Q: What does r2SCAN give for Na migration by the vacancy mechanism in Mo3Si in Pm-3n (on Mo's site, paired with a vacancy of Mo)?
A: The Bader charge of Na (at the transition state) is 0.73 e, the magnetic moment of Na (at the transition state) is 0 μB, the relaxation volume (at the transition state) is 1.1 Å³, the shortest Na-Mo distance (at the transition state) is 2.54 Å and the shortest Na-Si distance (at the transition state) is 2.69 Å.

Q: What does r2SCAN give for diffusion of interstitial sodium in Ti2AlN in P6_3/mmc?
A: The Bader charge of Na (at the transition state) is 0.62 e, the magnetic moment of Na (at the transition state) is 0 μB, the relaxation volume (at the transition state) is 17.7 Å³, the shortest Na-Al distance (at the transition state) is 2.31 Å and the shortest Na-Ti distance (at the transition state) is 2.81 Å.